Computed values

compound, system, functional, remark, result
"hydroxylated anatase TiO2(001), with 4.7 terminal OH per nm²", "reaction O-H* + MgCp2 → O-Mg(C5H5)* + CpH (first ligand exchange), 1.28 nm² cell", RPBE//r2SCAN+rVV10, not checked against measurements, "reaction energy (from the separated reactants to the separated products) -0.37 eV; reaction energy (from the separated reactants to the separated products, at the best site found) -0.78 eV; reaction energy (from the separated reactants to the adsorbed products, before desorption) 0.04 eV; desorption energy of the gaseous product -0.41 eV"
Ta₂O₅ glass, "reaction Ta-O + HBr → Ta-Br + H-O of one molecule with one Ta-O bond, representative scissile bond of 1.93 Å, attacked Ta center 5-fold coordinated by O, departing O 2-fold by Ta with a bond angle of 135°", r2SCAN on r2SCAN+rVV10 geometries, the same calculation in r2SCAN+rVV10 missed its lab check on reaction energies; a learned potential made the glass; other bonds change too; the search is unsure in glasses with a metal; the molecule falls apart with next to no barrier; the attacked bond doesn't fully break; includes a lasting rearrangement of the glass, "reaction energy (from the free gas and the empty glass, negative if favourable) 1.99 eV"
the reaction MoH2(cyclo[CCHCHCHCH])(Cp)* → MoH2(Cp)* + cyclo[CCHCHCHCH]* on Mo/Si-terminated tetragonal MoSi2(110), -, r2SCAN+rVV10//rev-vdW-DF2, "this method puts whole depositions too far uphill; an adsorbate's ring lies on the surface, and has nearly left its metal", reaction energy (each species adsorbed separately) 0.37 eV
transfer of one CH₃CH(CH₂)CH₃ ligand from adsorbed Al(CH₃CH(CH₂)CH₃)2Cl to the Al/Ru-terminated RuAl(110) surface to leave adsorbed Al(CH₃CH(CH₂)CH₃)Cl, -, optB88-vdW//rev-vdW-DF2, this method puts whole depositions too far uphill, reaction energy (each species adsorbed separately) -0.11 eV
the reaction HCOOH* → COOH* + H* on Ru(10-15) precovered with 1.8 acac per nm², "1.69 nm² cell, acac: acetylacetonate", optB88-vdW//rev-vdW-DF2, not checked against measurements, reaction energy (each species adsorbed separately) -0.63 eV
HfH(NH)F* → Hf(NH)F* + H* on Hf/N-terminated HfN(100), -, rev-vdW-DF2, this method puts whole depositions too far uphill, reaction energy (each species adsorbed separately) 0.43 eV
reaction HMe-amd* → Me-amd* + H* on Al/Cu-terminated θ-CuAl2(101), "HMe-amd: N,N'-dimethylacetamidine, Me-amd: N,N'-dimethylacetamidinate", rev-vdW-DF2, not checked against measurements, reaction energy (each species adsorbed separately) -0.45 eV
bond-switching model of amorphous SiO₂ at normal density, "reaction Si-O + HCl → Si-Cl + H-O of one molecule with one Si-O bond, representative scissile bond of 1.62 Å, attacked Si center 4-fold coordinated by O, departing O 2-fold by Si with a bond angle of 156°", r2SCAN+rVV10, this method missed its lab check on reaction energies; the glass is a bond-switching model; the attacked bond doesn't fully break, "reaction energy (from the free gas and the empty glass, negative if favourable) 1.23 eV"
"Al(C₂H₅)₃Cl* splitting into Al(C₂H₅)₂Cl* and C₂H₅* on the (110) facet of D0₂₃-ZrAl₃, Al-terminated", -, optB88-vdW//rev-vdW-DF2, this method puts whole depositions too far uphill, reaction energy (each species adsorbed separately) -0.51 eV
hydroxylated α-Al₂O₃(0001) with 15.3 bridging OH per nm², "reaction O-H* + SiF4 → O-SiF3* + HF (first ligand exchange), in-plane supercell area of 1.37 nm²", HSE06-D3(BJ)//r2SCAN+rVV10, not checked against measurements, "reaction energy (from the separated reactants to the separated products) -0.17 eV; reaction energy (from the separated reactants to the separated products, at the best site found) -0.34 eV; reaction energy (from the separated reactants to the adsorbed products, before desorption) -0.87 eV; desorption energy of the gaseous product 0.71 eV"
surface reaction CCCHCHCO_ads → CHCHCC_ads + CO_ads over Ir(100), -, optB88-vdW//rev-vdW-DF2, not checked against measurements, reaction energy (each species adsorbed separately) -0.87 eV
Si₃H₈* dissociation to SiH₃SiH₂SiH₂* + H* on the (110) face of Si-terminated Mo₃Si carrying 3.0 CO per nm², in-plane cell area 1.35 nm², rev-vdW-DF2, not checked against measurements; it may split as it lands, reaction energy (each species adsorbed separately) 0.01 eV
bond scission in SiH₃SiH₂SiH₂* to give SiH₂SiH₂* and SiH₃* on NiSi(010) with a mixed Ni–Si termination (axis convention b < a < c), -, rev-vdW-DF2, not checked against measurements; an adsorbate has partly split; a pose with a barely broken bond is lower, reaction energy (each species adsorbed separately) -0.29 eV
Pt(111) whose terrace holds 3.7 F atoms per nm², "etch step *PtF5 + *F → PtF6(g) (the Pt is an adatom, and takes F from the terrace), surface area of 1.07 nm² per cell", RPBE//r2SCAN+rVV10, not checked against measurements; its electronic state is in doubt; the open-shell product is less sure, reaction energy (to the separated products) 0.92 eV; desorption energy of the gaseous product (from its lowest adsorbed form found) 1.40 eV
InGaZnO₄ glass, "reaction In-O + HF → In-F + H-O of one molecule with one In-O bond, for one 2.13 Å In–O linkage taken as typical, its attacked In having 6 bonds to O and its outgoing O having 1 to Ga and 2 to In, at 98° and 136° to the linkage", rev-vdW-DF2 on r2SCAN+rVV10 geometries, the same calculation in r2SCAN+rVV10 missed its lab check on reaction energies; a learned potential made the glass; other bonds change too; the search is unsure in glasses with a metal; the molecule falls apart with no barrier; the attacked bond doesn't fully break, "reaction energy (from the free gas and the empty glass, negative if favourable) -0.33 eV"
"hydrogenated amorphous carbon (a-C:H, 36 at.% H, C₉₆H₅₄ cell)", "reaction C=C + HCl → C(Cl)-CH of one molecule with one C=C bond, at one 1.34 Å bond picked for a low transition state, with the attacked C bonded to 3 C, and the double bond's other C to 1 H and 2 C at angles of 119° and 126° to the bond", r2SCAN on r2SCAN+rVV10 geometries, the same calculation in r2SCAN+rVV10 missed its lab check on reaction energies; the glass is a bond-switching model, "reaction energy (from the free gas and the empty glass, negative if favourable) -0.26 eV"
β-Si₃N₄(0001) with respective NH₂ and NH surface densities of 6.0 and 6.0 nm⁻², "reaction N-GaMe2* + NH3 + NH3 → N-GaMe(NH2)* + CH4 + NH3 (co-reactant's ligand exchange; following N-H* + GaMe3 → N-GaMe2* + CH4; the grafted Ga is bonded to one N and one NH2 of the surface), in-plane supercell area of 1.50 nm²", r2SCAN+rVV10, not checked against measurements; other bonds change too, reaction energy (from the separated reactants to the separated products) -0.47 eV; desorption energy of both gaseous products 0.43 eV
the reaction SiIN(CH3)2* → SiN(CH3)2* + I* on Si-terminated Mo5Si3(110), -, optB88-vdW//rev-vdW-DF2, not checked against measurements, reaction energy (each species adsorbed separately) -0.78 eV
bare Ge(100) showing the p(2×2) buckled-dimer structure, "reaction SiH3* → SiH2* + H* (further dissociation; following SiH3(NiPr2) → SiH3* + NiPr2*; the grafted Si is bonded to one Ge of the surface), A = 1.28 nm² per surface cell", rev-vdW-DF2//r2SCAN+rVV10, not checked against measurements, "reaction energy (to the product, at the best site found) -0.01 eV"
CoH* → Co* + H* on CoSi₂(110) (Co/Si termination), -, optB88-vdW//rev-vdW-DF2, this method puts whole depositions too far uphill, reaction energy (each species adsorbed separately) -0.14 eV
CH₃OH* → CH₃* + OH* on the Rh(111) surface with 1.9 (EtCp) nm⁻² preadsorbed, in-plane cell area 1.57 nm², RPBE//rev-vdW-DF2, not checked against measurements, reaction energy (each species adsorbed separately) 0.30 eV
reaction SiH3CH3* → CH3* + SiH3* on Si-terminated PtSi(011) (axes b < a < c) precovered with 3.8 CH3 per nm², in-plane cell area 1.58 nm², optB88-vdW//rev-vdW-DF2, not checked against measurements, reaction energy (each species adsorbed separately) -1.18 eV
"PH* + * → H* + P* on Al-terminated Ni₂Al₃(101̄1), with * a surface site", -, RPBE//rev-vdW-DF2, not checked against measurements, reaction energy (each species adsorbed separately) -0.98 eV
the reaction Al(N(CH3)2)(Cp)* → Al(N(CH3)2)* + (Cp)* on Al-terminated NiAl(100), -, optB88-vdW//rev-vdW-DF2, "this method puts whole depositions too far uphill; an adsorbate's ring lies on the surface, and has nearly left its metal", reaction energy (each species adsorbed separately) -0.31 eV